Au3Cu/Pt/Au(111), 200 °C by RPBE adsorption energies and vibrations in a desorption rate by detailed balance => desorption temperature 153 K
RbSiF5 [Pnma] by r²SCAN => density 3.41 g/cm³, cohesive energy 4.80 eV/atom
Ni4Ga5Sn [P3m1], (01-12) face, without spin polarization by r²SCAN => surface energy 1.24 J/m²
Si: the Si(001) surface with 4 Ge added, structure 9c667d by PBEsol => energy from the start -2.48 eV
CaMg2Cl6 [P-31m] by r2SCAN+rVV10 => net moment 0.00 μB per atom
Y2NiPt [Fm-3m], (211) face, without spin polarization by r²SCAN => surface energy 1.24 J/m²
CsBa2Br3Cl2 [P2_1/c] by r2SCAN+rVV10 => volume 34.7 Å³ per atom
CsCl-type LaZn [Pm-3m], (210) face by GGA-PBE => work function 3.05 eV
−1% strained Au3Pd/Pd/Pt(111) surface at 150 °C by RPBE harmonic vibrations => M-CO stretch of atop CO 396 cm⁻¹, C-O stretch of atop CO 2060 cm⁻¹
YRe4Si2 [Cmmm] by GGA-PBE => density 12.63 g/cm³, cohesive energy 6.82 eV/atom, states at Fermi level 0.67 per eV per atom
Sr2PdAg [Amm2], (001) surface by r²SCAN => surface energy 0.42 J/m²
D022 niobium trialuminide by r²SCAN => volume 15.8 Å³ per atom
LaRhP [I4_1md] by r2SCAN+rVV10 => volume 20.3 Å³ per atom
ThTeI2 [C2/m], (100) surface by HSE06, with the vacuum from r2SCAN+rVV10 => ionisation energy by HSE06 5.62 eV, electron affinity by HSE06 at the most stable face 4.03 eV
Ba2Sc2Cu7 [P-3m1] by r²SCAN => computed band gap 0.00 eV
H2N-Si-NH-Si(O)-OCH3 dimer structure by GGA-PBE => strain and crowding energy 0.54 eV per dimer, ionisation energy 3.58 eV